First-principles data

| crystal | symmetry | case | theory | remark | result |
|---|---|---|---|---|---|
| Ru(dmpd)2 adsorbed on Ru(0001) precovered with 7.5 NH per nm² | - | 1.59 nm² cell, dmpd: 2,4-dimethylpentadienyl | rev-vdW-DF2 | - | q_ads (Bader) -0.06 e; work-function difference between the surface with and without the adsorbate 0.00 eV; highest-frequency harmonic mode of the adsorbate 3121 cm-1 |
| the aqueous conversion of [WO(C2H2O3)(OH)2(H2O)] (octahedral, singlet, ligand bound by 1 alcohol O and 1 carboxyl O) to [WO2(C2H3O3)(OH)(H2O)] (octahedral, singlet, ligand bound by 1 alcohol OH and 1 carboxyl O, protonated at coordinated alcohol O) | - | balanced by liquid water; ligand, in any protonation state: glycolate | ωB97M-V/SMD//B3LYP-D4 with 12 explicit outer waters and a learned potential's vibrations | not checked against measurements; unsure by about 10 kJ/mol | ΔG° at 25 °C 4.0 kJ mol⁻¹ |
| clean alpha-phase Al2O3(0001) substrate after H2S adsorption | - | coverage 0.73 per nm², intact | rev-vdW-DF2//r²SCAN+rVV10 | not checked against measurements; at best metastable, as a reacted form is lower in r2SCAN+rVV10 | adsorption energy (negative if bound) -0.93 eV |
| amorphous InGaZnO4 of low density (5.24 g/cm³) | - | Zn atom (neighbours O at 1.95, 1.95, 2.01 and 2.01 Å; nearest metal Zn at 2.96 Å; 4.18 Å from the defect) at interstitial H (charge 0; as H on metal; nearest metals Zn at 1.8 Å, Ga at 3.1 Å, Zn at 3.2 Å, In at 3.2 Å and In at 3.3 Å) | r2SCAN | a learned potential made the glass; the isotropic part lacks core polarization; this form is never the stable one in HSE06 | a_iso(⁶⁷Zn) 2.9 MHz; smallest-magnitude principal value of the ⁶⁷Zn hyperfine tensor 1.0 MHz; principal value of A(⁶⁷Zn) with the second-largest magnitude 1.2 MHz; ⁶⁷Zn hyperfine principal value (largest in magnitude) 6.6 MHz |
| aqueous cleavage of the Si-O bond of SiH(SiH3)2-OH (a cluster model of silicon) by F⁻ | - | 3 further explicit waters, etchant at 1 mol/L, associative path | ωB97M-V/C-PCM//B3LYP-D4 | this method missed its lab check | Gibbs energy of activation at 25 °C taken as the largest increase from the reactants or any preceding minimum 81.6 kJ mol⁻¹; base-10 logarithm of the per-bond Eyring rate in s⁻¹ at 25 °C and an etchant concentration of 1 mol L⁻¹ -1.5 |
| single Mo adatom on Cu(111) with Pb in a quarter of its top layer | - | - | r²SCAN+rVV10 | the adatom is metastable, as it's lower once it enters or rearranges the surface; functionals disagree on its spin; the added element's arrangement is assumed | shortest interatomic distance to Cu at the equilibrium adsorption site (lowest in energy) 2.58 Å; perpendicular height over the clean surface's highest atom, in the most favorable site 1.04 Å; Bader charge at the most stable site 0.37 e; size of the adatom's Hirshfeld spin moment at its lowest-energy binding site 3.38 Bohr magnetons |
| β-Si3N4 | P63/m | C on Si's site next to Hf on Si's site, charge -2, C1 symmetry, local vibrational mode: the highest of 2, mainly a stretch of N-C | r2SCAN | - | KE(defect C)/KE(mode) 0.60; mode kinetic energy fraction on N at 1.31 Å from the defect's C 0.36; polar angle θ of the displacement relative to c (defect C) 60 degrees |
| gaseous MgCl(OiPr) | - | name: chloro(isopropoxo)magnesium | ωB97X-D3(BJ) | - | Mg–Cl separation 2.177 Å; Mg–O separation 1.755 Å; chlorine–magnesium–oxygen angle 179 degrees |
| AlMe2Cl adsorbed on α-cristobalite SiO2(101) with 4.9 Si-H per nm² | - | coverage 0.61 per nm², intact | r²SCAN+rVV10 | - | surface preparation energy (distortion to the adsorption geometry) 0.21 eV; adsorbate distortion energy 0.23 eV; E_int between the deformed adsorbate and surface -1.13 eV; dispersion component of the adsorption energy from the nonlocal correlation functional -0.31 eV |
| an O vacancy near the interface of HfO2 on Si(001) | - | 1.1 Å into the amorphous HfO2 from interface 1, the upper (001) face of Si against HfO2, total charge +1, reaction: H in the O vacancy → the vacancy + H on a nearby anion | HSE06 | one path at one site in one model; the products have a lower arrangement; not checked against measurements | E_a,rev 1.18 eV; energy of the final state relative to the initial state 0.33 eV |
| Pt(CO)2 on the Si-terminated PtSi(011) surface (axes b < a < c) | - | - | rev-vdW-DF2 | this method missed its lab check | E_form using solid Pt and CH4, H2O and H2 gases as references 2.99 eV |
| gaseous IrO2I2⁻ | - | singlet, anion of: diiododioxoiridium | r²SCAN-D4//ωB97X-D3(BJ) | - | triplet energy relative to the singlet (without ZPE) 0.64 eV |
| CH3CCH2N(CH3)CH3* fragmentation step giving N(CH3)2* + CH3CCH2* on a NiSi(111) slab with an Ni/Si mixed termination | - | - | harmonic transition-state theory on r²SCAN+rVV10//rev-vdW-DF2 | the same calculation in rev-vdW-DF2 missed its lab check on barriers | log10 of the forward rate coefficient in s⁻¹ at 200 °C 3.1; log10 of the forward rate coefficient in s⁻¹ at 300 °C 5.1; log10 of the forward rate coefficient in s⁻¹ at 400 °C 6.5; 300 °C reverse rate constant per site at unit coverages, log10(k/s⁻¹) -7.1 |
| SiHMe3 adsorbed on Ir(111), with a quarter layer of O in fcc hollows (2×2) | - | coverage 0.98 per nm², intact | r²SCAN+rVV10 | at best metastable, as a reacted form is lower in r2SCAN+rVV10 | surface preparation energy (distortion to the adsorption geometry) 0.08 eV; adsorbate distortion energy 0.32 eV; E_int between the deformed adsorbate and surface -1.88 eV; dispersion component of the adsorption energy from the nonlocal correlation functional -0.52 eV |
| gas-phase reaction Hf(CH3O)(MeCp)2(CH3) + C6H5OH → Hf(OC6H5)(MeCp)2(CH3) + CH3OH | - | second reactant: a molecular model of a phenolic hydroxyl; surface modeled: an oxidised carbon mask, or a resist | transition-state theory with Eckart tunneling on PW6B95-D3(BJ)//ωB97X-D3(BJ) | not checked against measurements; overstated, as the saddle lies below the reactants | log10 rate constant (cm3 molecule-1 s-1, 100 °C, high-P limit) -16.5; log10 rate constant (cm3 molecule-1 s-1, 200 °C, high-P limit) -16.6; log10 rate constant (cm3 molecule-1 s-1, 300 °C, high-P limit) -16.7; log10 rate constant (cm3 molecule-1 s-1, 400 °C, high-P limit) -16.7 |
| bare monoclinic ZrO2(-111) | - | surface Zr atom (bonded to 6 O, and to O of the adsorbate; 0.8 Å below the adsorbate-free surface's top heavy atom; one of 2 alike) beside reacted H2O2 (split into HO2 (on Zr) and H (on O)), coverage 0.75 per nm² | HSE06 ΔSCF on r²SCAN+rVV10 geometries | its lab check passed, but had no case like this; other products may be lower; less sure for a transition metal in a compound | ΔE_B(Zr 3d5/2) relative to the substrate line -0.05 eV |
| wurtzite Al0.75Sc0.25N alloyed with Mg and Zr at 8.33% and 8.33% of the cation sites, respectively | - | stress-free, one quasi-random Al28Sc12Zr4Mg4N48 cell | r²SCAN+rVV10 | - | static dielectric constant perpendicular to c at fixed strain 9.72; low-frequency dielectric constant for E ∥ c, clamped cell 14.07 |
| monoclinic HfO2 | - | substitutional As impurity at the Hf site, charge -1, no free-carrier scattering, 1e20 defects/cm³, averaged over directions | PBEsol (partly with r²SCAN force constants) + T-matrix and Boltzmann transport | the same calculation in r2SCAN missed its lab check on dopants that give free carriers; the defect's scattering is probably a little low; the host's anharmonic force constants fit less well than usual | relative decrease in lattice thermal conductivity κ_L at 300 K 9.1 %; added lattice thermal resistivity Δ(1/κ_L) at 300 K 7.6 m K/kW |
| wurtzite AlN with Mg on 8.33% of the cation sites and Si on 8.33% of the cation sites | - | stress-free, one quasi-random Al40Mg4Si4N48 cell | LDA | not checked against measurements | unit-cell parameter a 3.094 Å; c-axis lattice constant 4.953 Å |
| gaseous Rh(allyl)2 | - | name: bis(allyl)rhodium | ωB97X-D3(BJ) | - | Rh Hirshfeld charge 0.30 e; Hirshfeld charge on each allyl ligand -0.15 e; unpaired spin population on rhodium from Hirshfeld analysis 0.81; Hirshfeld spin population on each allyl ligand 0.10 |
| Sn adatom on Mo(110) | - | - | PBEsol | the same calculation in r2SCAN+rVV10 missed its lab check on metal adatoms | adatom adsorption energy E_ads (gas-phase atom as zero, negative if bound) -4.712 eV |
| dissociative electron attachment to gas-phase CrO2F yielding CrO2⁻ + F | - | - | ωB97M-V//ωB97X-D3(BJ) | not checked against measurements; the double hybrid and the other functionals disagree | thermochemical threshold at 0 K 2.29 eV |
| the gas-phase dissociative ionization e⁻ + MoF2Cl3 → MoFCl3⁺ + F + 2 e⁻ | - | - | B2GP-PLYP-D3(BJ)//ωB97X-D3(BJ) | not checked against measurements | thermochemical threshold at 0 K 12.35 eV |
| Au atom adsorbed on the surface of a freestanding 1T-ZrSe2 monolayer | - | - | HSE06 | such values missed their lab check | transition level ε(+1/0) measured from the VBM 0.94 eV; transition level ε(+1/0) measured down from the CBM 0.27 eV; charge-state transition energy E(+1/0) on the absolute vacuum scale -5.24 eV |